First-principles data

We ran rev-vdW-DF2 on atomic I adsorbed on Al/Ni-terminated NiAl(110) precovered with 3.2 I per nm² (0.94 nm² cell) and found that its Bader charge on the adsorbate (net) is -0.40 e, its Δφ on adsorption is -0.12 eV and its highest unscaled harmonic adsorbate frequency ω_max is 104 cm^-1.
When Ta(NMe2)5 adsorbed on hydroxylated bixbyite Y2O3(111), with 3.1 bridging OH per nm² (coverage 0.52 per nm², intact) is calculated with r2SCAN+rVV10, the Bader charge on the adsorbate (net, positive for electron loss) is -0.12 e and the adsorption-induced vacuum level shift is 0.13 eV.
When SiH(NMe2)3 adsorbed on Si(100)-(2×1), with one Cl on each dimer atom (coverage 0.85 per nm², intact) is calculated with r2SCAN+rVV10 (remark: the gap nearly closes, so it's sensitive to the cell and method), the Bader charge on the adsorbate (net, positive for electron loss) is 0.02 e and the adsorption-induced vacuum level shift is 0.05 eV.
When adsorbed Co(CH₂CHCH) on CoSi(100) (mixed Co/Si termination, 15.4 Si/nm² preadsorbed) (1.17 nm² cell) is calculated with rev-vdW-DF2 (remark: the surface itself rearranges), the Bader charge on the adsorbate (net) is -1.81 e, the Δφ on adsorption is -0.35 eV and the highest unscaled harmonic adsorbate frequency ω_max is 3051 cm^-1.
When AlMe2Cl adsorbed on hydroxylated tetragonal SrTiO3(001), SrO-ended, with 3.3 OH that bridge two Sr and 3.3 lattice OH per nm² (coverage 0.83 per nm², intact) is calculated with r2SCAN+rVV10 (remark: partly dissociated, with a bond stretched by over 18%; the real surface's reconstruction is left out; the surface is metastable, as it has a lower form), the Bader charge on the adsorbate (net, positive for electron loss) is 0.02 e and the adsorption-induced vacuum level shift is 1.06 eV.
We ran rev-vdW-DF2 on MoO2Br2 adsorbed on Mo(110) precovered with 3.6 Br per nm² (1.12 nm² cell) (remark: the layer rearranges into a higher form than its reference, and a lower one may exist; it may split as it lands) and found that its Bader charge on the adsorbate (net) is -2.27 e, its Δφ on adsorption is -0.05 eV and its highest unscaled harmonic adsorbate frequency ω_max is 525 cm^-1.
When Si(OEt)4 adsorbed on Ru(0001), with a quarter layer of O in hcp hollows (2×2) (coverage 0.99 per nm², intact) is calculated with r2SCAN+rVV10, the Bader charge on the adsorbate (net, positive for electron loss) is 0.02 e and the ΔΦ is -1.76 eV.
When GeCl₄ on clean Ir(111) (coverage 0.98 per nm², intact) is calculated with r2SCAN+rVV10 (remark: partly dissociated, with a bond stretched by over 18%; at best metastable, as a reacted form is lower in r2SCAN+rVV10), the Bader charge on the adsorbate (net, positive for electron loss) is -0.53 e and the ΔΦ is 0.11 eV.